Simulation summary

With AM05, we obtain for the (010) surface of HfTiGe2 in Amm2 (7.6 Å film) (remark: doubtful: it includes the strain energy of another functional's geometry) a surface energy γ of 1.8 J m⁻².